First-principles data

We ran r²SCAN shifted to the HSE06 gap on Rb3Fe2H9 (space group No. 194) and found that its direct-transition absorption onset at α = 1 × 10⁴ cm⁻¹ is 2.98 eV, its theoretical absorption onset energy minus bandgap is 0.00 eV, its direct-transition absorption onset at α = 10 × 10⁴ cm⁻¹ is 3.14 eV, its absorption coefficient at 589 nm from direct transitions is 0.00 per μm and its theoretical maximum power conversion efficiency of a 0.5 μm thick solar cell from direct absorption is 3.3 %.
We ran r²SCAN+U shifted to the HSE06 gap on double perovskite La2CoFeO6 (space group No. 14) and found that its direct-transition absorption onset at α = 1 × 10⁴ cm⁻¹ is 3.54 eV, its theoretical absorption onset energy minus bandgap is 0.61 eV, its direct-transition absorption onset at α = 10 × 10⁴ cm⁻¹ is 3.80 eV, its absorption coefficient at 589 nm from direct transitions is 0.00 per μm and its theoretical maximum power conversion efficiency of a 0.5 μm thick solar cell from direct absorption is 1.0 %.
We ran r²SCAN+U shifted to the HSE06 gap on TbVO3 (space group No. 14) (remark: 4f levels left out) and found that its direct-transition absorption onset at α = 1 × 10⁴ cm⁻¹ is 2.99 eV, its theoretical absorption onset energy minus bandgap is 0.19 eV, its direct-transition absorption onset at α = 10 × 10⁴ cm⁻¹ is 3.07 eV, its absorption coefficient at 589 nm from direct transitions is 0.00 per μm and its theoretical maximum power conversion efficiency of a 0.5 μm thick solar cell from direct absorption is 4.1 %.
When Cu(O2)F2 (space group No. 12) is calculated with r²SCAN+rVV10 shifted to the HSE06 gap, the direct-transition absorption onset at α = 1 × 10⁴ cm⁻¹ is 3.84 eV, the theoretical absorption onset energy minus bandgap is 0.04 eV, the direct-transition absorption onset at α = 10 × 10⁴ cm⁻¹ is 4.38 eV, the absorption coefficient at 589 nm from direct transitions is 0.00 per μm and the theoretical maximum power conversion efficiency of a 0.5 μm thick solar cell from direct absorption is 0.2 %.